At the DFT (PBEsol) level, ScInAlN₃ [Cm] (Cm order with 57% unlike pairs) (remark: doubtful: it includes the strain energy of another functional's geometry) shows a total-energy difference E − E(ordered Cc) of 5.291 meV per atom.
According to revTPSS, dicopper tin trisulfide (Cu₂SnS₃) [Cm] (Cm order) (remark: doubtful: it includes the strain energy of another functional's geometry) has a total-energy difference E − E(ordered Cc) of 58.83 meV per atom.
At the revPBE level, YGaAlN₃ [P1] (remark: doubtful: it includes the strain energy of another functional's geometry) shows a total-energy difference E − E(ordered Cc) of 2.708 meV per atom.
According to PET-OMat-S+D3(BJ) (machine-learned potential), ordered Mg₀.₂₅Zn₀.₇₅O [Cm] has a total-energy difference E − E(ordered Cc) of -0.292 meV per atom.